Calculated properties

r2SCAN meta-GGA run on YSc2Ga2N5 [R-3m] finished: electron effective mass = 0.43 m0